Simulation summary

| Formula | Case | Theory | Remark | Result |
|---|---|---|---|---|
| amorphous Al2O3 with 7.2 OH per nm² | O atom (bonded to H and Si, and to Al of the surface) of intact adsorbed SiMe3(OH), coverage 0.90 per nm² | PBEsol ΔSCF on r2SCAN+rVV10 geometries | not checked against measurements; one small patch, and a learned potential made the glass; the surface is metastable, as it has a lower form | core-level O 1s binding-energy shift (relative to O bonded to H and Si in gaseous SiMe3(OH)) 0.84 eV |
| clean NiAl(110) | O atom (bonded to H, and to 2 Al and Ni of the surface) of intact adsorbed OH, surface concentration Γ = 1.08 nm⁻² | PBEsol ΔSCF on r2SCAN+rVV10 geometries | not checked against measurements | core-level O 1s binding-energy shift (relative to O bonded to 2 H in gaseous H2O, after adding the adsorbate-free surface's work function) -2.70 eV |
| amorphous SiO2 surface with Si-CH3 species at an areal density of 4.1 nm⁻² | O atom (in a molecule with no bond to the surface; bonded to C; one of 6 alike) of intact adsorbed dicobalt hexacarbonyl tert-butylacetylene, surface concentration Γ = 0.69 nm⁻² | r2SCAN ΔSCF on r2SCAN+rVV10 geometries | not checked against measurements; one small patch, and a learned potential made the glass | core-level O 1s binding-energy shift (relative to O bonded to C in gaseous CCTBA) -1.05 eV; initial-state part of the O 1s shift (relative to O bonded to C in gaseous CCTBA) -0.44 eV; final-state (screening) part of the O 1s shift (relative to O bonded to C in gaseous CCTBA) -0.61 eV |
| amorphous oxide with a metal composition of In:Ga:Zn = 2:1:2 | O atom (neighbours Ga at 1.82 Å (which has 5 O), Zn at 1.87 Å (4 O), Zn at 1.95 Å (5 O)), no defects, quench #2 | LAK ΔSCF on r2SCAN geometries | not checked against measurements; a learned potential made the glass | core-level O 1s binding-energy shift (relative to its element's mean in the defect-free film) -0.17 eV |
| low-density amorphous InGaZnO4 (5.53 g/cm³) | O atom (neighbours Ga at 1.86 Å (which has 4 O), Ga at 1.94 Å (4 O), In at 2.06 Å (5 O); 2.79 Å from the defect) at interstitial H (charge -1; as H on metal; nearest metals Ga at 1.6 Å, Zn at 1.7 Å, Ga at 3.1 Å, Ga at 3.1 Å and Ga at 3.1 Å) | LAK ΔSCF on r2SCAN geometries | not checked against measurements; a learned potential made the glass; usually not the lowest form at this charge; without the cell's charged background, about 0.2 eV higher per unit of positive charge | core-level O 1s binding-energy shift (relative to its element's mean in the defect-free film) -0.17 eV |
| amorphous gallium zinc oxide with an atomic Ga:Zn ratio of 1:1 | O atom (of a hydroxyl; neighbours Ga at 1.88 Å (which has 4 O), Zn at 2.07 Å (5 O), Zn at 2.27 Å (5 O); H at 1.001 Å; 1.0 Å from the defect) at interstitial H (charge +1; as a hydroxyl; nearest metals Ga at 2.2 Å, Zn at 2.4 Å, Zn at 2.5 Å, Zn at 2.6 Å and Ga at 2.7 Å) | HSE06 ΔSCF on r2SCAN geometries | a learned potential made the glass; without the cell's charged background, about 0.2 eV higher per unit of positive charge | core-level O 1s binding-energy shift (relative to its element's mean in the defect-free film) 1.95 eV |
| amorphous In-Ga-Zn oxide (In:Ga:Zn = 10:1:1) | O atom (neighbours Ga at 1.88 Å (which has 4 O), In at 2.14 Å (5 O), In at 2.19 Å (6 O), In at 2.28 Å (5 O); 2.76 Å from the defect) at interstitial H (charge -1; as H on metal; nearest metals In at 1.8 Å, In at 2.1 Å, In at 2.9 Å, In at 2.9 Å and In at 3.2 Å) | HSE06 ΔSCF on r2SCAN geometries | not checked against measurements; a learned potential made the glass; usually not the lowest form at this charge; without the cell's charged background, about 0.2 eV higher per unit of positive charge | core-level O 1s binding-energy shift (relative to its element's mean in the defect-free film) 0.78 eV |
| amorphous oxide with a metal composition of In:Ga:Zn = 1:3:6 | O atom (neighbours Ga at 1.79 Å (which has 4 O), Ga at 1.79 Å (4 O), Zn at 2.39 Å (5 O); 2.58 Å from the defect) at an O vacancy holding one H (charge +1; as H on metal; the missing O was bonded to 1 Ga and 3 Zn; nearest metals Zn at 1.8 Å, Zn at 1.9 Å, Zn at 2.3 Å, Ga at 2.8 Å and Zn at 3.3 Å) | r2SCAN ΔSCF | not checked against measurements; a learned potential made the glass; without the cell's charged background, about 0.2 eV higher per unit of positive charge | core-level O 1s binding-energy shift (relative to its element's mean in the defect-free film) 0.31 eV |
| rock-salt magnesium oxide | vacancy–F defect pair (V(O)–F(O)), charge +1, atom: O with 6 Mg at 2.08 to 2.14 Å, 3.0 Å from the defect | r2SCAN ΔSCF | such values missed their lab check | core-level O 1s binding-energy shift (relative to the perfect crystal) 0.34 eV; initial-state part of the O 1s shift (relative to the perfect crystal) 0.51 eV; final-state (screening) part of the O 1s shift (relative to the perfect crystal) -0.17 eV |
| clean C54-TiSi2(001) slab | O atom (bonded to C, and to Si and Ti of the surface) of intact adsorbed CoCp(CO)2, surface concentration Γ = 0.64 nm⁻² | PBEsol ΔSCF on r2SCAN+rVV10 geometries | not checked against measurements; the thin slab distorts; the surface is metastable, as it has a lower form; at best metastable, as a reacted form is lower; a bond of the surface opens | core-level O 1s binding-energy shift (relative to O bonded to C in gaseous CoCp(CO)2, after adding the adsorbate-free surface's work function) -3.44 eV |
| film of SiO2 on (001) Si0.5Ge0.5 fully strained to Si | O atom (bonded to 2 Si at 1.64 to 1.65 Å with an angle of 142°; 0.4 Å into the Si0.5Ge0.5 from the interface) in a stack | HSE06 ΔSCF | atoms' shifts narrowly missed their lab check; one small model of the interface; the alloy is an ordered stand-in; includes this model's interface dipole | core-level O 1s binding-energy shift (relative to the mean line inside the amorphous SiO2) -1.39 eV |
| TiN(001)/a-Al2O3/TiN(001) stack with 5.2 extra O atoms per nm² | O atom (bonded to 3 Al at 1.75 to 1.97 Å; 5.5 Å into the amorphous Al2O3 from the electrode's outer plane) in a stack | LAK ΔSCF on r2SCAN geometries | atoms' shifts narrowly missed their lab check; one small model of the interface; the stack has a lower, rebuilt form; the shift's zero is unsure by a few tenths of an eV | core-level O 1s binding-energy shift (relative to the mean line 3 to 5.5 Å from the metal in the amorphous Al2O3) 0.80 eV |